Computed values

| compound | space group | system | method | volume [Å3/atom] |
|---|---|---|---|---|
| Zn6AgCuMg | Cm | +0.75% biaxial strain in the (010) plane | r2SCAN | 14.7 |
| AlLiCs2H6 | Fm-3m | - | PBEsol | 14.3 |